Simulation summary

1. RhCs2Cl2F4 [I4/mmm]: r2SCAN mean Bader basin volume (Cs) 35.8 Å³, mean Bader basin volume (Rh) 11.0 Å³, mean Bader basin volume (Cl) 30.7 Å³, mean Bader basin volume (F) 15.9 Å³
2. Cr3SnN [P-4m2]: r2SCAN mean Bader basin volume (Cr) 11.6 Å³, mean Bader basin volume (Sn) 24.1 Å³, mean Bader basin volume (N) 10.6 Å³
3. Mg5Pt6Au [Immm]: r2SCAN mean Bader basin volume (Mg) 5.1 Å³, mean Bader basin volume (Pt) 23.8 Å³, mean Bader basin volume (Au) 19.0 Å³
4. Y2SiSe [C2/c]: r2SCAN mean Bader basin volume (Y) 16.1 Å³, mean Bader basin volume (Si) 34.6 Å³, mean Bader basin volume (Se) 32.5 Å³
5. Al6AuNi5 [Cmmm]: r2SCAN mean Bader basin volume (Ni) 17.6 Å³, mean Bader basin volume (Au) 24.8 Å³, mean Bader basin volume (Al) 6.1 Å³
6. ZrHfAmKO6 [Cm]: r2SCAN mean Bader basin volume (K) 16.5 Å³, mean Bader basin volume (Am) 19.3 Å³, mean Bader basin volume (Hf) 9.9 Å³, mean Bader basin volume (Zr) 10.1 Å³, mean Bader basin volume (O) 14.2 Å³
7. In12ZnMg7 [P-1]: r2SCAN mean Bader basin volume (Mg) 7.7 Å³, mean Bader basin volume (Zn) 37.6 Å³, mean Bader basin volume (In) 33.2 Å³
8. CdAg2GeS4 [I-42m]: r2SCAN mean Bader basin volume (Ag) 22.2 Å³, mean Bader basin volume (Cd) 20.6 Å³, mean Bader basin volume (Ge) 13.2 Å³, mean Bader basin volume (S) 26.4 Å³